Calculated properties

formula  symmetry  system  method  remark  result
Ge8VAs7Te20  No. 8  -  r2SCAN+rVV10  the magnetic order is undecided  magnetic moment 0.06 μB/atom
MnZn2Ga  No. 123  -  DFT-r2SCAN  the magnetic order is undecided  largest atomic moment 3.42 μB; magnetisation 0.65 T; size of the spin polarisation at Fermi level 14 %; lead of parallel spins over the best other order 3 meV per magnetic atom
La5Al2  No. 72  -  DFT-r2SCAN  -  shear modulus 14 GPa; Young's modulus 36 GPa
Zr2C(01-13) surface  No. 164  -  DFT-r2SCAN  -  work function 3.31 eV
V5AlC2  No. 71  -  DFT-r2SCAN  -  energy of the cheapest swap of two unlike atoms 1.73 eV
NaNdFeWO6  No. 4  -  DFT-HSE06  4f moments left out  largest atomic moment 3.44 μB; magnetisation 0.00 T; lead of parallel spins over the best other order -4 meV per magnetic atom
PbTb2Te4(001) surface  No. 10  -  r2SCAN+rVV10  -  surface energy 0.30 J/m2
SrZn2N2  No. 164  -  the study of doping limits (r2SCAN, against HSE06's band edges)  -  n-type doping limit below the conduction-band bottom -0.12 eV; p-type doping limit above the valence-band top 0.14 eV; lower doping limit -0.12 eV
Mg4CdTe5  No. 82  gap: HSE06, wavelength: 589, thickness: 500  r2SCAN with independent particles and HSE06's gap, at 589 nm  -  refractive index at 589 nm, if that lies below the direct gap 2.50; birefringence at 589 nm, if that lies below the direct gap 0.000
Fe2Ni3  No. 12  -  DFT-r2SCAN  -  bulk modulus 200 GPa
hexagonal ZrO  No. 189  -  r2SCAN+rVV10  -  formation energy -2.97 eV/atom
PuFeSi2  No. 63  -  DFT-r2SCAN  -  magnetic moment 0.00 μB/atom
GeC6P2H18Cl4  No. 14  -  r2SCAN+rVV10  -  volume 11.0 Å³/atom
FeCo6Zn3  No. 11  -  DFT-r2SCAN  -  bulk modulus 169 GPa
Li8CrO6  No. 185  -  DFT-r2SCAN  the magnetic order is undecided  magnetic moment 0.00 μB/atom
8-MnP4  -  Mo-on-Mn substitution (Mo_Mn)  the study of a defect (r2SCAN, along one configuration coordinate)  -  width of the defect's emission band at half its height, at 300 K 0.14 eV